Computed values

We ran r2SCAN on a (110)-oriented Sr$_2$ZnSi$_3$ surface (Fmmm, orthorhombic) and found that its surface energy γ is 0.83 J m-2.